r2SCAN predicts that CdZn$_{3}$Mn$_{4}$S$_{8}$ (P1) has a volume of 21.2 Å³ per atom.
r2SCAN+rVV10 gives MoB2S4 (P63/mmc) a volume of 15.5 Å³ per atom.